Calculated properties

Crystal; Symmetry; Functional; Result
tetragonal GdSF; P4/nmm; r²SCAN; "conduction-band density-of-states effective mass 0.51 mₑ; CB effective density of states at room temperature 9.1e+18 per cm³; energy separation to the next conduction band of the same spin 0.85 eV; hole eff. mass 0.74 mₑ; density of states effective mass of holes 1.9 mₑ; effective DOS N_v (T = 300 K) 6.7e+19 per cm³"
LiLaNiSn; F-43m; r²SCAN; "conduction-band density-of-states effective mass 3.3 mₑ; CB effective density of states at room temperature 1.5e+20 per cm³; energy of the next conduction band above the lowest one 1.51 eV; hole eff. mass 0.40 mₑ; density of states effective mass of holes 2.4 mₑ; effective DOS N_v (T = 300 K) 9.1e+19 per cm³"
monoclinic MgCd(NO2)4·2H2O; C2/c; r²SCAN; "conduction-band density-of-states effective mass 12 mₑ; CB effective density of states at room temperature 1e+21 per cm³; energy of the next conduction band above the lowest one 0.00 eV; hole eff. mass 9.8 mₑ; density of states effective mass of holes 12 mₑ; effective DOS N_v (T = 300 K) 1.1e+21 per cm³"
monoclinic C10H13BrN2O4; P21; r2SCAN+rVV10; "conduction-band density-of-states effective mass 7.8 mₑ; CB effective density of states at room temperature 5.5e+20 per cm³; energy of the next conduction band above the lowest one 0.00 eV; hole eff. mass 6.2 mₑ; density of states effective mass of holes 5.0 mₑ; effective DOS N_v (T = 300 K) 2.8e+20 per cm³"
C11H7ClFN3O; Cc; r2SCAN+rVV10; "conduction-band density-of-states effective mass 5.8 mₑ; CB effective density of states at room temperature 3.5e+20 per cm³; energy of the next conduction band above the lowest one 0.00 eV; hole eff. mass 5.0 mₑ; density of states effective mass of holes 5.1 mₑ; effective DOS N_v (T = 300 K) 2.9e+20 per cm³"
Li5SbS3I2; Pnnm; r²SCAN; "conduction-band density-of-states effective mass 0.69 mₑ; CB effective density of states at room temperature 1.4e+19 per cm³; energy of the next conduction band above the lowest one 0.08 eV; hole eff. mass 2.4 mₑ; density of states effective mass of holes 7.8 mₑ; effective DOS N_v (T = 300 K) 5.5e+20 per cm³"
Cs2RbMg3H9; R-3m; r²SCAN; "conduction-band density-of-states effective mass 0.40 mₑ; CB effective density of states at room temperature 6.4e+18 per cm³; energy of the next conduction band above the lowest one 1.22 eV; hole eff. mass 1.3 mₑ; density of states effective mass of holes 3.7 mₑ; effective DOS N_v (T = 300 K) 1.8e+20 per cm³"
monoclinic Li3GeF7; Cm; r²SCAN; "conduction-band density-of-states effective mass 0.87 mₑ; CB effective density of states at room temperature 2e+19 per cm³; energy of the next conduction band above the lowest one 3.61 eV; density of states effective mass of holes 38 mₑ; effective DOS N_v (T = 300 K) 5.9e+21 per cm³; energy offset between the first and second valence bands 0.29 eV"
trigonal SrMg2BiSb; P3m1; r2SCAN+rVV10; "conduction-band density-of-states effective mass 1.2 mₑ; CB effective density of states at room temperature 3.2e+19 per cm³; energy of the next conduction band above the lowest one 1.01 eV; hole eff. mass 0.48 mₑ; density of states effective mass of holes 0.93 mₑ; effective DOS N_v (T = 300 K) 2.2e+19 per cm³"
Bi2MgSe4; R-3m; r2SCAN+rVV10; "conduction-band density-of-states effective mass 0.25 mₑ; CB effective density of states at room temperature 3.1e+18 per cm³; energy of the next conduction band above the lowest one 0.55 eV; hole eff. mass 0.54 mₑ; density of states effective mass of holes 0.52 mₑ; effective DOS N_v (T = 300 K) 9.3e+18 per cm³"
LaMnInTe3; Cmcm; r2SCAN+rVV10; "conduction-band density-of-states effective mass 4.2 mₑ; CB effective density of states at room temperature 2.1e+20 per cm³; energy separation to the next conduction band of the same spin 0.00 eV; hole eff. mass 0.61 mₑ; density of states effective mass of holes 1.1 mₑ; effective DOS N_v (T = 300 K) 2.7e+19 per cm³"
monoclinic NaTeO2Br; P21/m; r²SCAN; "conduction-band density-of-states effective mass 4.5 mₑ; CB effective density of states at room temperature 2.4e+20 per cm³; energy of the next conduction band above the lowest one 0.48 eV; hole eff. mass 1.2 mₑ; density of states effective mass of holes 1.3 mₑ; effective DOS N_v (T = 300 K) 3.6e+19 per cm³"
cubic HfOS; P213; r²SCAN; "conduction-band density-of-states effective mass 4.3 mₑ; CB effective density of states at room temperature 2.2e+20 per cm³; energy of the next conduction band above the lowest one 0.00 eV; hole eff. mass 1.3 mₑ; density of states effective mass of holes 2.5 mₑ; effective DOS N_v (T = 300 K) 9.8e+19 per cm³"
trigonal CsPbDyI6; P312; r2SCAN+rVV10; "conduction-band density-of-states effective mass 4.1 mₑ; CB effective density of states at room temperature 2e+20 per cm³; energy of the next conduction band above the lowest one 0.10 eV; hole eff. mass 3.9 mₑ; density of states effective mass of holes 4.2 mₑ; effective DOS N_v (T = 300 K) 2.2e+20 per cm³"
tetragonal Tl3InAt4; I4/mmm; r2SCAN+rVV10; "conduction-band density-of-states effective mass 0.51 mₑ; CB effective density of states at room temperature 9.2e+18 per cm³; energy of the next conduction band above the lowest one 0.01 eV; hole eff. mass 0.28 mₑ; density of states effective mass of holes 0.42 mₑ; effective DOS N_v (T = 300 K) 6.9e+18 per cm³"
monoclinic NH4CN7; P21; r2SCAN+rVV10; "conduction-band density-of-states effective mass 19 mₑ; CB effective density of states at room temperature 2e+21 per cm³; energy of the next conduction band above the lowest one 0.07 eV; hole eff. mass 11 mₑ; density of states effective mass of holes 11 mₑ; effective DOS N_v (T = 300 K) 8.9e+20 per cm³"